Computed values

| compound | method | shortest distance to an Mg atom at the transition state of the lowest-barrier hop [angstrom] | height above the topmost atom of the clean surface at the saddle point of the lowest-barrier hop [angstrom] | unsigned Hirshfeld spin moment of the adatom in the transition state for the easiest hop [μB] |
|---|---|---|---|---|
| a single F adatom on Mg(0001) | r2SCAN+rVV10 | 1.92 | 1.08 | 0.00 |